{"formula": "grain boundary diffusion of Pt along the Σ5 (310)[001] symmetric tilt grain boundary in fcc Cu", "xc": "PBEsol", "remark": "the same calculation in r2SCAN missed its lab check", "energy change on segregation from the lowest-energy site in bulk Cu (negative if energetically favourable) [eV]": -0.37}